Simulation summary

gaseous NiOBr, name: bromooxonickel
functional: ωB97M-V//ωB97X-D3(BJ)
change in anion energy upon geometry optimization from the neutral structure: -0.02 eV

gaseous FeH(CO), name: carbonylhydridoiron
functional: ωB97M-V//ωB97X-D3(BJ)
remark: spin-contaminated
change in anion energy upon geometry optimization from the neutral structure: -0.14 eV

gaseous Co(MeCp)H, name: hydrido(methylcyclopentadienyl)cobalt
functional: ωB97M-V//ωB97X-D3(BJ)
change in anion energy upon geometry optimization from the neutral structure: -0.12 eV

gaseous Ni(dmap), name: (1-dimethylamino-2-propoxo)nickel
functional: ωB97M-V//ωB97X-D3(BJ)
remark: a ground state's spin is unsure
change in anion energy upon geometry optimization from the neutral structure: -0.14 eV

gaseous Cu(NH3), name: amminecopper
functional: ωB97M-V//ωB97X-D3(BJ)
remark: the ion is at best metastable
change in anion energy upon geometry optimization from the neutral structure: -0.01 eV

gaseous Co(CO)2(NO)(OH2), name: aquadicarbonyl(nitrosyl)cobalt
functional: ωB97M-V//ωB97X-D3(BJ)
remark: spin-contaminated; not a one-electron transition, so may not be a spectrum's first strong band
negative of the anion's reorganization energy from the neutral geometry (anion fragments into a loose complex): -1.18 eV

gaseous Fe(CO)3(NCMe), name: (acetonitrile)tricarbonyliron
functional: ωB97M-V//ωB97X-D3(BJ)
remark: spin-contaminated
change in anion energy upon geometry optimization from the neutral structure: -0.36 eV

gaseous Ti(NEtMe)2, name: bis(ethylmethylamido)titanium
functional: ωB97M-V//ωB97X-D3(BJ)
remark: spin-contaminated
change in anion energy upon geometry optimization from the neutral structure: -0.08 eV